Computed values

## rhombohedral HfTi4Mn2 (No. 166), (11-20) face
r²SCAN results
γ_surf: 2.00 J/m^2

## monoclinic La2HfO5 (No. 15), (311) face
r²SCAN results
remark: may be polar
γ_surf: 1.60 J/m^2

## rhombohedral BaBiPdNbO6 (No. 146), (10-14) face
r²SCAN results
remark: may be polar
γ_surf: 0.70 J/m^2

## orthorhombic LaNi2Rh5B2 (No. 65), (021) face
GGA-PBEsol results
γ_surf: 2.01 J/m^2

## Co2Ni (P-3m1), (01-12) surface
r²SCAN+rVV10 results
γ_surf: 2.89 J/m^2

## tetragonal BaCr4O6 (No. 123), (201) face
r²SCAN results
γ_surf: 1.12 J/m^2

## monoclinic Mg3ZrB6O14 (No. 8), (201) face
r²SCAN results
γ_surf: 1.25 J/m^2

## rhombohedral MgScAlO4 (No. 160), (10-11) face
r²SCAN results
γ_surf: 1.32 J/m^2

## Ca2MgS3 (C2/m), (10-1) surface
r²SCAN results
γ_surf: 0.48 J/m^2

## monoclinic ThC (No. 12), (11-1) face
r²SCAN results
γ_surf: 0.98 J/m^2

## monoclinic Cu2CrVO4 (No. 10), (11-1) face
r²SCAN results
γ_surf: 1.01 J/m^2

## rhombohedral Al4TiO8 (No. 166), (10-11) face
r²SCAN results
γ_surf: 0.75 J/m^2